Computed values

Q: What does GGA-PBEsol give for ZrNb2MoN4 [P2/m, No. 10] (+1.6% strain along [010], no Poisson relaxation)?
A: The mean distance to the closest neighbouring atom is 2.208 Å, the shortest bond length from N to its first coordination sphere is 2.178 Å and the maximum first-shell N–neighbour separation r_max is 2.282 Å.

Task: estimate the GGA-PBE result for cubic double perovskite Ba2BiSbO6 (+2% strain along [111], no Poisson relaxation).
Answer: mean distance to the closest neighbouring atom 2.268 Å, shortest bond length from Sb to its first coordination sphere 2.032 Å and maximum first-shell Sb–neighbour separation r_max 2.032 Å

Q: What does GGA-PBEsol give for W2MoO9 [Cmmm, No. 65] (under +2.25% shear between [010] and [100])?
A: The mean distance to the closest neighbouring atom is 1.899 Å, the shortest bond length from W to its first coordination sphere is 1.894 Å and the maximum first-shell W–neighbour separation r_max is 1.919 Å.

Q: What does GGA-PBE give for spinel cobaltosic oxide (under +5.4% shear between [001] and [110])?
A: The mean distance to the closest neighbouring atom is 1.922 Å, the shortest bond length from Co to its first coordination sphere is 1.918 Å and the maximum first-shell Co–neighbour separation r_max is 1.945 Å.

Q: What does GGA-PBEsol give for Pb7SnS4Se4 [Cmmm, No. 65] (under biaxial strain of -1.5% in the (100) plane, other dimensions fixed)?
A: The mean distance to the closest neighbouring atom is 2.943 Å, the shortest bond length from Pb to its first coordination sphere is 2.958 Å and the maximum first-shell Pb–neighbour separation r_max is 2.995 Å.

Task: estimate the GGA-PBEsol result for a two-dimensional structure of CdBi2Se4 (using the PbBi2Se4 cell parameters).
Answer: mean distance to the closest neighbouring atom 2.835 Å, vertical distance between the top and bottom atoms 9.883 Å and average Cd-site bond length (6 nearest neighbors) 2.826 Å

Task: estimate the GGA-PBE result for Sn2GeSeTe2 [P-3m1, No. 164] (under +3.6% shear between [0001] and [1-100]).
Answer: mean distance to the closest neighbouring atom 2.979 Å, shortest bond length from Te to its first coordination sphere 2.982 Å and maximum first-shell Te–neighbour separation r_max 3.204 Å

Task: estimate the r²SCAN result for Pb3STe2 [I4/mmm, No. 139] (using the Sn3STe2 cell parameters).
Answer: mean distance to the closest neighbouring atom 3.002 Å and average Pb-site bond length (6 nearest neighbors) 3.107 Å

Task: estimate the PBE+D3(BJ) result for NbW3S7Se [P3m1, No. 156] (+2% strain along [1-100], no Poisson relaxation).
Answer: mean distance to the closest neighbouring atom 2.434 Å, shortest bond length from S to its first coordination sphere 2.411 Å and maximum first-shell S–neighbour separation r_max 2.458 Å

Task: estimate the GGA-PBE result for TiSi2C3 [I-4m2] (+2% biaxial strain in the (001) plane, other dimensions held).
Answer: mean distance to the closest neighbouring atom 1.953 Å, shortest bond length from Ti to its first coordination sphere 2.051 Å and maximum first-shell Ti–neighbour separation r_max 2.051 Å

Task: estimate the GGA-PBEsol result for fcc elemental thallium (under +4.5% shear between [001] and [110]).
Answer: mean distance to the closest neighbouring atom 3.355 Å, shortest bond length from Tl to its first coordination sphere 3.355 Å and maximum first-shell Tl–neighbour separation r_max 3.464 Å

Task: estimate the GGA-PBE result for YGdV2O6 [P4/mmm, No. 123] (using the LaGdV2O6 cell parameters).
Answer: mean distance to the closest neighbouring atom 2.091 Å and average Y-site bond length (12 nearest neighbors) 2.714 Å

Task: estimate the GGA-PBEsol result for LiPtInGa [F-43m, No. 216] (using the LiPtAgGa cell parameters).
Answer: mean distance to the closest neighbouring atom 2.681 Å and average In-site bond length (8 nearest neighbors) 2.681 Å

Task: estimate the GGA-PBEsol result for GaAl2B3N6 [Cm, No. 8] (+3% strain along [100], no Poisson relaxation).
Answer: mean distance to the closest neighbouring atom 1.675 Å, shortest bond length from Ga to its first coordination sphere 1.855 Å and maximum first-shell Ga–neighbour separation r_max 1.918 Å

Q: What does GGA-PBEsol give for BaFe2P2 [I4/mmm, No. 139] (under biaxial strain of -3% in the (100) plane, other dimensions fixed)?
A: The mean distance to the closest neighbouring atom is 2.368 Å, the shortest bond length from Fe to its first coordination sphere is 2.156 Å and the maximum first-shell Fe–neighbour separation r_max is 2.180 Å.

Q: What does rev-vdW-DF2 give for WMoSSe3 [P3m1] (+1.5% shear strain between [1-100] and [11-20])?
A: The mean distance to the closest neighbouring atom is 2.495 Å, the shortest bond length from S to its first coordination sphere is 2.424 Å and the maximum first-shell S–neighbour separation r_max is 2.436 Å.

Task: estimate the DFT-LDA result for Ge3Si3N8 [R3, No. 146] (under biaxial strain of +1.6% in the (0001) plane, other dimensions fixed).
Answer: mean distance to the closest neighbouring atom 1.776 Å, shortest bond length from Si to its first coordination sphere 1.741 Å and maximum first-shell Si–neighbour separation r_max 1.805 Å

Task: estimate the GGA-PBE result for HfW2N3 [P-3m1, No. 164] (using the HfNb2N3 cell parameters).
Answer: mean distance to the closest neighbouring atom 2.205 Å and average W-site bond length (6 nearest neighbors) 2.227 Å

Q: What does GGA-PBE give for SnCdO2 [Pm, No. 6] (using the SnZnO2 cell parameters)?
A: The mean distance to the closest neighbouring atom is 2.113 Å and the average Cd-site bond length (4 nearest neighbors) is 2.277 Å.

Task: estimate the GGA-PBE result for α-Ti3C2Si (under biaxial strain of +1.5% in the (11-20) plane, other dimensions fixed).
Answer: mean distance to the closest neighbouring atom 2.226 Å, shortest bond length from C to its first coordination sphere 2.101 Å and maximum first-shell C–neighbour separation r_max 2.219 Å

Task: estimate the GGA-PBEsol result for AuLi [P63/mmc] (remark: doubtful).
Answer: mean distance to the closest neighbouring atom 2.637 Å, lattice parameter c 5.355 Å and average Li-site bond length (6 nearest neighbors) 2.637 Å

Task: estimate the GGA-PBEsol result for a sheet of WSe2 (+2% biaxial strain in its plane).
Answer: mean distance to the closest neighbouring atom 2.537 Å, vertical distance between the top and bottom atoms 3.301 Å, shortest bond length from W to its first coordination sphere 2.537 Å and maximum first-shell W–neighbour separation r_max 2.537 Å

Q: What does GGA-PBE give for CeOSe [F-43m, No. 216] (using the CeOS cell parameters)?
A: The mean distance to the closest neighbouring atom is 2.646 Å and the average Se-site bond length (4 nearest neighbors) is 2.646 Å.

Task: estimate the PBE+D3(BJ) result for LuScO2Br2 [P4mm] (-3.6% biaxial strain in the (001) plane, other dimensions held).
Answer: mean distance to the closest neighbouring atom 2.382 Å, shortest bond length from Sc to its first coordination sphere 2.059 Å and maximum first-shell Sc–neighbour separation r_max 2.059 Å